DFT results

Calculations on tetragonal Ca₃Cu₃Hf₈LaSrTe₆Y (No. 139) with r2SCAN yield a shear modulus of elasticity of 34 GPa and a Young's modulus E of 86 GPa.